Q: What does DFT-r2SCAN give for hexagonal PtCsO3 in P63/mmc?
A: The energy above the convex hull is 0.0 meV per atom, the atomisation energy per atom is 3.94 eV per atom, the ρ is 6.61 g/cm³ and the formation enthalpy with spin-orbit coupling is -0.988 eV per atom.

Q: What does DFT-r2SCAN give for Ca3AgGa in Cmcm?
A: The Ca 3d projected DOS at the Fermi level (states/eV per Ca atom) is 0.52, the Ag 4d projected DOS at the Fermi level (states/eV per Ag atom) is 0.060, the Ga 4s projected DOS at the Fermi level (states/eV per Ga atom) is 0.018 and the Ga 4p projected DOS at the Fermi level (states/eV per Ga atom) is 0.88.

Task: estimate the r2SCAN+rVV10 result for triclinic C10H16N10OS2 in P-1.
Answer: carbon 2p occupation number per atom 2.5, centre of gravity of the occupied C 2p states with respect to the top of the valence band -5.79 eV, hydrogen 1s occupation number per atom 0.6, centre of gravity of the occupied H 1s states with respect to the top of the valence band -7.69 eV, oxygen 2p occupation number per atom 5.0 and centre of gravity of the occupied O 2p states with respect to the top of the valence band -4.12 eV

Q: What does DFT-r2SCAN give for YAg in Pm-3m?
A: The unscreened Drude plasma frequency ħω_p is 5.09 eV, the lowest plasmon energy ħω_pl is 11.38 eV, the localised surface plasmon Q factor (−ε1/ε2) for 633 nm light is 0.59, the total solar absorptance of an opaque surface is 38 %, the T_lum (film thickness 10 nm) is 54 % and the mean interband ε″ (800–2500 nm) is 28.

Task: estimate the DFT-r2SCAN result for tetragonal Sn5IrLa in P4/mmm.
Answer: DOS at the Fermi level (SOC included) 0.49 per eV per atom

Q: What does DFT-r2SCAN give for orthorhombic Zn2MoTi3 in Cmmm?
A: The reflectivity at 450 nm is 56 %, the reflectivity at 550 nm is 53 %, the reflectivity at 633 nm is 55 % and the reflectivity at 650 nm is 55 %.

Task: estimate the r2SCAN+rVV10 result for monoclinic VSrTlS4 in P21/m.
Answer: mean Tl Bader volume 30.1 Å^3, mean Sr Bader volume 18.8 Å^3, mean V Bader volume 9.4 Å^3 and mean S Bader volume 30.8 Å^3

Q: What does DFT-r2SCAN give for rhombohedral Ga3Cu3Mg in R-3?
A: The Cu quadrupolar coupling magnitude is 14.4 MHz, the highest ν_NQR(Cu) is 7.41 MHz, the principal component of the electric field gradient at the gallium site is -9.12 ×10²¹ V/m², the Ga-site field-gradient asymmetry parameter is 0.53, the Ga quadrupolar coupling magnitude is 37.7 MHz and the highest ν_NQR(Ga) is 19.7 MHz.

Q: What does r2SCAN+rVV10 give for triclinic C24H28I2N4Pd in P-1?
A: The average net Bader charge per N atom is -1.35 e, the average net Bader charge per H atom is 0.05 e, the average net Bader charge per Pd atom is 0.36 e, the average net Bader charge per C atom is 0.18 e and the average net Bader charge per I atom is -0.41 e.

Task: estimate the r2SCAN+rVV10 result for Sr6PS2Br3 in C2/m.
Answer: imaginary part of the interband dielectric function at 3 eV 1.8 and imaginary part of the interband dielectric function at 5 eV 2.9

Task: estimate the DFT-HSE06 result for monoclinic IrLa2CaO6 in P21/c.
Answer: calculated direct band gap 1.56 eV

Task: estimate the r2SCAN+rVV10 result for monoclinic ZrAc2Rb2S6 in C2/m.
Answer: principal component of the electric field gradient at the zirconium site -1.77 ×10²¹ V/m², Zr-site field-gradient asymmetry parameter 0.05, Zr quadrupolar coupling magnitude 7.54 MHz and highest ν_NQR(Zr) 2.26 MHz

Task: estimate the DFT-r2SCAN result for monoclinic Sc3PTe2 in C2/c.
Answer: real part ε1 of the complex permittivity for 633 nm light 4.9 and imaginary dielectric function ε2(633 nm) 4.7

Q: What does r2SCAN+rVV10 give for monoclinic PuCsGeSe3 in P21/m?
A: The energy above the convex hull is 48 meV per atom, the atomisation energy per atom is 4.07 eV per atom, the ρ is 5.67 g/cm³ and the formation enthalpy with spin-orbit coupling is -1.275 eV per atom.

Task: estimate the r2SCAN shifted to the HSE06 gap result for rhombohedral IrAgS2 in R-3m.
Answer: calculated onset energy in excess of the band gap Eg 0.30 eV, direct absorption onset at α = 10 μm⁻¹ 2.39 eV, linear absorption coefficient (direct transitions, 589 nm) 0.00 per μm and limiting efficiency of a 0.5-micrometre-thick solar cell based on the direct absorption spectrum 16.3 %

Q: What does DFT-r2SCAN give for tetragonal Rh2MnMgC in P4/mmm?
A: The Drude plasma frequency is 3.50 eV, the Fermi velocity vF (rms) is 3.68 ×10⁵ m/s, the bulk resistivity × electron mean free path is 15.9 ×10⁻¹⁶ Ω m², the smallest principal plasma frequency is 2.13 eV, the largest principal plasma frequency is 5.26 eV and the ρλ product along the best axis is 7.33 ×10⁻¹⁶ Ω m².